1. IrPd2Sb6 in P-31m: r²SCAN maximum ρλ over the transport axes 24.7 ×10⁻¹⁶ Ω m²
2. Pd6La2Ge in R-3m: r²SCAN maximum ρλ over the transport axes 25.5 ×10⁻¹⁶ Ω m²
3. BaPt2SnSb in P4/nmm: r²SCAN maximum ρλ over the transport axes 27.8 ×10⁻¹⁶ Ω m²
4. CrTa2YC4 in Cmcm: r²SCAN maximum ρλ over the transport axes 55.4 ×10⁻¹⁶ Ω m²
5. ZnPt5Sc4 in P4/mmm: r²SCAN maximum ρλ over the transport axes 12.3 ×10⁻¹⁶ Ω m²
6. AlAu8Ti2 in Immm: r²SCAN maximum ρλ over the transport axes 40.0 ×10⁻¹⁶ Ω m²
7. Sc3SiC in P4/mbm: r²SCAN maximum ρλ over the transport axes 22.4 ×10⁻¹⁶ Ω m²
8. AlNiY3 in Pnma: r²SCAN maximum ρλ over the transport axes 43.1 ×10⁻¹⁶ Ω m²
9. V2Pt9Au in P4/mmm: r²SCAN maximum ρλ over the transport axes 27.6 ×10⁻¹⁶ Ω m²
10. Sn2IrNiSr in I-4m2: r²SCAN maximum ρλ over the transport axes 18.9 ×10⁻¹⁶ Ω m²
11. AlGaY4O in Cmcm: r²SCAN maximum ρλ over the transport axes 82.6 ×10⁻¹⁶ Ω m²
12. Al5Ag in Pmmm: r²SCAN maximum ρλ over the transport axes 8.69 ×10⁻¹⁶ Ω m²
13. Hf5Fe4In in P4/mmm: r²SCAN maximum ρλ over the transport axes 31.8 ×10⁻¹⁶ Ω m²
14. Ag2CuCa5 in Pbam: r²SCAN maximum ρλ over the transport axes 26.5 ×10⁻¹⁶ Ω m²
15. Ba6RhCuAu2 in R3: r²SCAN maximum ρλ over the transport axes 64.6 ×10⁻¹⁶ Ω m²
16. AgMg2GeTe4 in I-42m: r2SCAN+rVV10 maximum ρλ over the transport axes 80.3 ×10⁻¹⁶ Ω m²
17. ErCu2Si2 in I4/mmm: r²SCAN maximum ρλ over the transport axes 17.5 ×10⁻¹⁶ Ω m²
18. Au8CuGe2 in C2/m: r²SCAN maximum ρλ over the transport axes 15.6 ×10⁻¹⁶ Ω m²
19. Sn2ZnAu6 in Cmmm: r²SCAN maximum ρλ over the transport axes 14.7 ×10⁻¹⁶ Ω m²
20. Al3Ti2 in P4/m: r²SCAN maximum ρλ over the transport axes 16.1 ×10⁻¹⁶ Ω m²
21. Zn2SrSi2 in I4/mmm: r²SCAN maximum ρλ over the transport axes 36.8 ×10⁻¹⁶ Ω m²
22. Co5Fe2 in P-1: r²SCAN maximum ρλ over the transport axes 8.15 ×10⁻¹⁶ Ω m², current spin polarization 63 %
23. Zn4AgLa5 in P4/mmm: r²SCAN maximum ρλ over the transport axes 23.7 ×10⁻¹⁶ Ω m², current spin polarization -1 %
24. Y4CI5 in C2/m: r2SCAN+rVV10 maximum ρλ over the transport axes 416 ×10⁻¹⁶ Ω m²
25. Pt4MgSc3 in P4/mmm: r²SCAN maximum ρλ over the transport axes 8.88 ×10⁻¹⁶ Ω m²
26. Sr2Pd3PtZn4 in P-4m2: r²SCAN maximum ρλ over the transport axes 60.6 ×10⁻¹⁶ Ω m²
27. In2NiMg6 in P-62m: r²SCAN maximum ρλ over the transport axes 15.2 ×10⁻¹⁶ Ω m²
28. InZr3CN in P-3m1: r²SCAN maximum ρλ over the transport axes 83.3 ×10⁻¹⁶ Ω m²
29. Zn2Pd2Sc in C2/m: r²SCAN maximum ρλ over the transport axes 17.9 ×10⁻¹⁶ Ω m²
30. Pt2ScCa in P4/mmm: r²SCAN maximum ρλ over the transport axes 11.0 ×10⁻¹⁶ Ω m²
31. TiAuGa2 in P4/mmm: r²SCAN maximum ρλ over the transport axes 13.7 ×10⁻¹⁶ Ω m²
32. Ga4CoCa in Pmma: r²SCAN maximum ρλ over the transport axes 30.1 ×10⁻¹⁶ Ω m²